| formula | symmetry | theory | remark | result |
|---|---|---|---|---|
| Ag₂SiSe₃ | P2₁/c, #14 | r²SCAN + spin-orbit coupling | The undoped crystal's own electrons and holes change the coefficient by 10 μV/K or more up to 10¹⁸ per cm³ at 900 K, and the second set's often at heavier doping and lower temperature too. Those values hang on the gap, and on giving electrons and holes the same relaxation time. r2SCAN usually makes a gap too narrow. HSE06 gives these bands a gap of 1.68 eV | n_i at 600 K 7.5e+14 cm⁻³ |
| GeNb₂O₆ | C2/c, #15 | r²SCAN + spin-orbit coupling | - | n_i at 900 K 1.6e+15 cm⁻³ |
| YbPo | Fm3̄m, #225 | HSE06 + spin-orbit coupling | - | n_i at 300 K 1.7e+15 cm⁻³; n_i at 600 K 3.7e+17 cm⁻³ |
| CuY₃GeS₇ | P6₃, #173 | r²SCAN + spin-orbit coupling | - | n_i at 900 K 5.4e+14 cm⁻³ |